Computed values

r2SCAN gives ScKSSe in P3m1 a volume of 27 Å³/atom.